First-principles data

Compound	Space group	Case	Theory	Remark	Result
Al(C$_2$H$_5$)$_3$/RuAl(100) (Al termination, PF$_3$ precoverage 1.9 nm⁻²)	-	in-plane cell area 1.07 nm²	rev-vdW-DF2	an adsorbed state may be short-lived	shortest aluminum-aluminum bond from adsorbate to surface 2.61 Å; shortest adsorbate-to-substrate Al–Ru bond distance 2.64 Å; shortest adsorbate-to-substrate C–Al bond distance 2.17 Å; maximum Al-C bond length within the adsorbate 2.29 Å; length of the longest C-C bond within the adsorbed species 1.54 Å
*SiH$_2$OCH(CH$_3$)$_2$ → *SiHOCH(CH$_3$)$_2$ + *H on the Si/Ti-terminated Ti$_5$Si$_3$(0001) facet	-	-	harmonic transition-state theory on r²SCAN+rVV10//rev-vdW-DF2	the same calculation in rev-vdW-DF2 missed its lab check on barriers; run without spin, with rev-vdW-DF2's change with spin added; the program warned about an electronic state; the barrier may be too low, as DFT didn't follow the whole path	log10 k$_{fwd}$ (s⁻¹) at 200 °C 6.0; log10 k$_{fwd}$ (s⁻¹) at 300 °C 7.3; log10 k$_{fwd}$ (s⁻¹) at 400 °C 8.1; common logarithm of the rate constant of the back reaction in s⁻¹ per site, at 300 °C and unit coverages 0.2
cubic silicon (Si)	Fd$\bar{3}$m	substitutional Mo on the Si site at the interstitial-type Frank partial dislocation, Burgers vector 1/3⟨111⟩, line along ⟨110⟩, fault plane (111), core structure: 5/7 ring, with every atom fourfold, one defect per 15.4 Å of line	DFT (r2SCAN)	this method missed its lab check	defect–dislocation binding energy for q = 0, positive for attraction 1.47 eV
amorphous phase of TiSi$_2$O$_6$	-	one CH4 molecule, static geometry at the minimum-energy site of one simulation cell, centre 3.01 Å from the closest atom of the guest-free glass, closest contact H···O = 2.42 Å	r²SCAN+rVV10	a learned potential made the glass	rigid-host harmonic frequency ω of guest mode 7 (in descending order of frequency) 1320 cm^-1; rigid-host harmonic frequency ω of guest mode 8 (in descending order of frequency) 1310 cm^-1; rigid-host harmonic frequency ω of guest mode 9 (in descending order of frequency) 1310 cm^-1; rigid-host harmonic frequency ω of guest mode 10 (in descending order of frequency) 240 cm^-1; rigid-host harmonic frequency ω of guest mode 11 (in descending order of frequency) 180 cm^-1; rigid-host harmonic frequency ω of guest mode 12 (in descending order of frequency) 180 cm^-1
In3AlAs4	P-43m	Ag on Al's site, an ordered alloy	G0W0@r²SCAN + r²SCAN+rVV10 relaxation energies	spin-orbit coupling matters here, and is left out; less sure for a partly filled d or f shell; not converged with the cell's size; not checked against measurements	charge-state transition level (-/2-) referenced to the VBM 0.56 eV
clean gold (111) surface	-	ordered monolayer of the carboxylic acid C7H6O2 (R-COOH → RCOO* + ½ H2, R = phenyl), 3.92 molecules/nm², 2 per cell	optB88-vdW on rev-vdW-DF2 geometries	not checked against measurements; noisy by about 0.05 eV; without the herringbone reconstruction	substrate work function before coating 5.51 eV
ZrC	Fm-3m	dissolved Nb, rich limits set by the pure elements or spontaneous vacancies, ignoring other compounds	RPBE on r²SCAN geometries	the same calculation in r2SCAN missed its lab check; this route is in doubt	equilibrium E$_a$ for Zr-vacancy-assisted diffusion from the ground-state site, Zr-rich 11.23 eV; activation energy for Zr-vacancy-mediated diffusion at equilibrium under C-rich conditions, referenced to the most stable site 10.36 eV
the reaction Al(CH3CH(CH2)CH3)Cl2* → AlCl2* + CH3CH(CH2)CH3* on Al-terminated D023-ZrAl3(110)	-	-	harmonic transition-state theory on optB88-vdW//rev-vdW-DF2	the same calculation in rev-vdW-DF2 missed its lab check on barriers	log10 k$_{fwd}$ (s⁻¹) at 200 °C 7.4; log10 k$_{fwd}$ (s⁻¹) at 300 °C 8.3; log10 k$_{fwd}$ (s⁻¹) at 400 °C 8.9; common logarithm of the rate constant of the back reaction in s⁻¹ per site, at 300 °C and unit coverages 10.3; log₁₀ of the surface reaction probability per collision from the gas phase at 300 °C 0.0
clean aluminum (111) surface	-	ordered monolayer of the amine C12H27N (R-NH2 → RNH2*, R = dodecyl), 4.84 molecules/nm², 1 per cell	BEEF-vdW on rev-vdW-DF2 geometries	this kind of calculation missed its lab check; such changes were mostly too negative; a thicker slab binds a little more weakly; its size may be too small, as electrons can leak through the layer	ΔWF upon coating -2.42 eV
Zn:ZrO$_2$ in the antipolar Pbca phase, 3.12 cation% Zn, with compensating V_O on 1.56% of O sites	-	coherent with the (001) plane of the polar phase at +2% biaxial strain, in its own most stable orientation, one SQS supercell (Zr$_{31}$ZnO$_{63}$)	r²SCAN+rVV10	-	effective coordination number around Zn 5.7; average bond length l$_{av}$ of Zn 2.161 Å; effective coordination number around Zr 6.7; average bond length l$_{av}$ of Zr 2.158 Å; effective coordination number around O 3.4; average bond length l$_{av}$ of O 2.156 Å
clean m-HfO$_2$($\bar{1}$11)	-	Mo atom (bonded to O and 4 Cl, and to O of the surface) of intact adsorbed MoOCl4, at a coverage of 0.76/nm²	r²SCAN ΔSCF on r²SCAN+rVV10 geometries	its lab check passed, but had no case like this; its calibration, in a metal, may not carry over; less sure, as electrons probably drifted into a level that the hole pulls down; functionals disagree widely; less sure for a transition metal in a compound	E$_B$(Mo 3d5/2) (adsorbate-free surface E$_{vac}$ = 0, calibrated to one experimental line) 237.92 eV
amorphous indium gallium oxide with an atomic In:Ga ratio of 1:2	-	O atom (bonded to 1 In and 2 Ga; 2.93 Å from the defect) at an O vacancy holding two H (charge +2; as one H on metal and a hydroxyl; the missing O was bonded to 1 In and 2 Ga; nearest metals Ga at 1.9 Å, In at 2.2 Å, Ga at 2.5 Å, Ga at 2.8 Å and Ga at 3.6 Å)	DFT (r2SCAN)	not checked against measurements; a learned potential made the glass; without the cell's charged background, about 0.2 eV higher per unit of positive charge; with the core hole its sign may differ	initial-state ΔBE(O 1s) vs. the O mean in the defect-free film 0.41 eV; change in the atom's initial-state O 1s binding energy on introducing the defect 0.09 eV
In on Si's site with added H near the interface of pseudomorphic Si0.75Ge0.25 on Si(001)	-	located in Si$_{0.75}$Ge$_{0.25}$, interface 1 at a distance of 3.4 Å	HISS	one site in one model; not checked against measurements	ΔE(passivation) with H$_2$ molecules as the source or sink of atoms, for ε$_F$ at midgap in Si$_{0.75}$Ge$_{0.25}$ (negative values exothermic) 0.46 eV
aluminum nitride (AlN)	-	O–Zr defect pair (ON–ZrAl), charge 0, spin 1, about Cs symmetry, nucleus: O with 3 Al at 1.82 to 1.97 Å and 1 Zr at 2.21 Å, part of the defect, 2.21 Å from the atom with the most spin	hybrid DFT (HSE06)	the ground state is unsure	a$_{iso}$(¹⁷O) -17.3 MHz; anisotropic ¹⁷O hyperfine coupling constant b (A∥ = a + 2b) -3.79 MHz; ¹⁷O NQCC 1.73 MHz; quadrupole asymmetry parameter 0.57; net unpaired spin inside the atomic Voronoi polyhedron 0.122 electrons; s-projected spin magnetization within the atom's PAW sphere 0.004 electrons
the reaction SiH3N(CH3)2* → SiH2N(CH3)2* + H* on Si-terminated Mo3Si(110) precovered with 3.0 CO per nm²	-	1.35 nm² cell	harmonic transition-state theory on r²SCAN+rVV10//rev-vdW-DF2	the same calculation in rev-vdW-DF2 missed its lab check on clean surfaces' barriers; may be too fast, as any rise to the separated fragments isn't counted	log10 k$_{fwd}$ (s⁻¹) at 200 °C 12.0; log10 k$_{fwd}$ (s⁻¹) at 300 °C 12.3; log10 k$_{fwd}$ (s⁻¹) at 400 °C 12.4; log₁₀ of the reaction probability per gas-surface collision at 300 °C, without blocking by the layer 0.0
hydroxylated α-Al$_2$O$_3$(0001) with a bridging OH density of 15.3 nm⁻²	-	loss peak (mostly the O-H stretch of OH bonded to two Al; the lower in wavenumber of 2 such) in the infrared difference spectrum (after less before, reacting groups only, field normal to the surface, 20 cm-1 line width) of the step O-H* + Si(nPr)Cl3 → O-Si(nPr)Cl2* + HCl, in-plane cell area of 1.4 nm²	r²SCAN+rVV10	such values missed their lab check in r2SCAN+rVV10; the product may have lower forms	harmonic vibrational frequency 3809 cm^-1